With optB86b-vdW, we obtain for parallel bilayer GeI2 with AbC BcA stacking (sites lettered from the bottom, anions in capitals) (remark: not checked against measurements) a VB edge position relative to E_vac on the upper side of -5.905 eV and a conduction band edge with respect to the vacuum level above the slab of -3.849 eV.